Task: estimate the r2SCAN meta-GGA result for the (116) face of HfGa2 in I41/amd.
Answer: surface energy 1.33 J m-2

Task: estimate the r2SCAN meta-GGA result for the (112) face of tetragonal Heusler Rh2FeSn.
Answer: surface energy 1.47 J m-2

Task: estimate the r2SCAN meta-GGA result for the (213) face of Be8Sn7GeAs16 in I-4.
Answer: surface energy 0.94 J m-2

Q: What does r2SCAN meta-GGA give for the (20-21) face of Ca2Al3Si in P6/mmm?
A: The surface energy is 0.92 J m-2.